Computed values

- β-Ga2O3 in No. 12, Hf_Ga-V_Ga pair, on the Ga site with 4 O neighbours at a mean 1.84 Å and the Ga site with 4 O neighbours at a mean 1.84 Å, net spin 1 μB at charge -1 and 0 μB at charge -2, in a metastable form at charge -1: DFT-r2SCAN (remark: it has rearranged away from the named sites; one charge is never the lowest (negative U); the host also self-traps holes; from an extrapolated curve; such barriers missed their lab check, and real ones can be far lower) classical hole trapping barrier from configuration-coordinate potential energy curves, defect charge -2 before capture 0.01 eV, Marcus hole-capture barrier, q = -2 0.01 eV
- wurtzite GaN in P63mc, Sc on Ga's site next to interstitial N, net spin 2 μB at charge +1 and 1 μB at charge 0: DD-r²SCAN (remark: from an extrapolated curve; such barriers missed their lab check, and real ones can be far lower) ΔE_b for electron capture, q = +1 (classical, from potential energy curves along the configuration coordinate) 0.09 eV
- InGaZnO4 in No. 10, Mg_Zn-Zn_Ga pair, with its cations ordered, net spin 1 μB at charge 0 and 0 μB at charge -1: DD-r²SCAN (remark: the carrier changes its orbital on the way; such barriers missed their lab check, and real ones can be far lower) ΔE_b for electron capture, q = 0 (classical, from potential energy curves along the configuration coordinate) 0.47 eV, Marcus barrier for electron capture in charge state 0 0.70 eV, Marcus hole-capture barrier, q = -1 0.01 eV
- cubic GaAs, Na_Ga, net spin 1 μB at charge -1 and 0 μB at charge -2: DFT-r2SCAN (remark: from an extrapolated curve; such barriers missed their lab check, and real ones can be far lower) classical hole trapping barrier from configuration-coordinate potential energy curves, defect charge -2 before capture 0.14 eV, Marcus hole-capture barrier, q = -2 0.07 eV
- alpha-quartz SiO2 in P3221, C on Si's site next to interstitial F, net spin 1 μB at charge -2 and 0 μB at charge -3: HISS (remark: it has rearranged away from the named sites; a lower electronic state was found; the pair isn't bound at some charges; an unsure charge correction; the carrier changes its orbital on the way; one vibration describes it poorly; from an extrapolated curve; such barriers missed their lab check, and real ones can be far lower) classical hole trapping barrier from configuration-coordinate potential energy curves, defect charge -3 before capture 2.37 eV
- w-AlN, Zn_Al-V_Al pair, net spin 3 μB at charge +1 and 2 μB at charge 0: DD-r²SCAN (remark: the same atoms are lower as another defect; the spin is unsure; may be a broken-symmetry spin state; from an extrapolated curve; such barriers missed their lab check, and real ones can be far lower) classical hole trapping barrier from configuration-coordinate potential energy curves, defect charge 0 before capture 0.05 eV
- bixbyite In2O3 in No. 206, Se_O, net spin 1 μB at charge +3 and 0 μB at charge +2, in a metastable form at charge +3: DFT-r2SCAN (remark: it has rearranged away from the named sites; one charge is never the lowest (negative U); one charge would lose its carrier to a band; such barriers missed their lab check, and real ones can be far lower) ΔE_b for electron capture, q = +3 (classical, from potential energy curves along the configuration coordinate) 0.66 eV
- sapphire (Al2O3), Co_Al, net spin 3 μB at charge -1 and 2 μB at charge -2: DFT-r2SCAN (remark: such barriers missed their lab check, and real ones can be far lower) ΔE_b for electron capture, q = -1 (classical, from potential energy curves along the configuration coordinate) 0.03 eV, Marcus barrier for electron capture in charge state -1 0.03 eV
- zinc-blende InP in No. 216, Ru_In, net spin 1 μB at charge 0 and 2 μB at charge -1: DFT-HSE06 (remark: such barriers missed their lab check, and real ones can be far lower) ΔE_b for electron capture, q = 0 (classical, from potential energy curves along the configuration coordinate) 0.02 eV, Marcus barrier for electron capture in charge state 0 0.02 eV, Marcus hole-capture barrier, q = -1 1.51 eV
- wurtzite ZnO, Sb_Zn, net spin 0 μB at charge +3 and 1 μB at charge +2, in a metastable form at charge +2: HISS (remark: one charge is never the lowest (negative U); from an extrapolated curve; such barriers missed their lab check, and real ones can be far lower) ΔE_b for electron capture, q = +3 (classical, from potential energy curves along the configuration coordinate) 0.00 eV, Marcus barrier for electron capture in charge state +3 0.00 eV, Marcus hole-capture barrier, q = +2 0.50 eV
- cubic Sc2O3 in No. 206, V_O, net spin 0 μB at charge 0 and 1 μB at charge -1: DFT-HSE06 (remark: such barriers missed their lab check, and real ones can be far lower) ΔE_b for electron capture, q = 0 (classical, from potential energy curves along the configuration coordinate) 0.08 eV, Marcus barrier for electron capture in charge state 0 0.08 eV
- anatase TiO2, Zn_Ti, net spin 2 μB at charge +2 and 1 μB at charge +1: DD-r²SCAN (remark: the same atoms are lower as another defect; from an extrapolated curve; such barriers missed their lab check, and real ones can be far lower) ΔE_b for electron capture, q = +2 (classical, from potential energy curves along the configuration coordinate) 0.52 eV, Marcus barrier for electron capture in charge state +2 0.61 eV
- rhombohedral LaAlO3, vanadium substitutional on Al, net spin 0 μB at charge +2 and 1 μB at charge +1: DFT-r2SCAN (remark: from an extrapolated curve; such barriers missed their lab check, and real ones can be far lower) ΔE_b for electron capture, q = +2 (classical, from potential energy curves along the configuration coordinate) 1.47 eV
- baddeleyite-type HfO2, La_Hf-Cu_i pair, net spin 0 μB at charge 0 and 1 μB at charge -1, in a metastable form at charge 0: DFT-r2SCAN (remark: one charge is never the lowest (negative U); the host also self-traps holes; such barriers missed their lab check, and real ones can be far lower) classical hole trapping barrier from configuration-coordinate potential energy curves, defect charge -1 before capture 2.36 eV
- HfSiO4 in No. 141, Si_Hf, net spin 2 μB at charge +2 and 1 μB at charge +1: DFT-r2SCAN (remark: the same atoms are lower as another defect; one charge would lose its carrier to a band; from an extrapolated curve; such barriers missed their lab check, and real ones can be far lower) classical hole trapping barrier from configuration-coordinate potential energy curves, defect charge +1 before capture 0.32 eV, Marcus hole-capture barrier, q = +1 0.32 eV
- 4H-SiC in P63mc, Mg on Si's site next to interstitial F, on the quasi-cubic site of Si, net spin 2 μB at charge +1 and 1 μB at charge 0: HISS (remark: the spin is unsure; the carrier moves to other atoms on the way, and a lower barrier may exist; such barriers missed their lab check, and real ones can be far lower) classical hole trapping barrier from configuration-coordinate potential energy curves, defect charge 0 before capture 0.10 eV, Marcus hole-capture barrier, q = 0 0.01 eV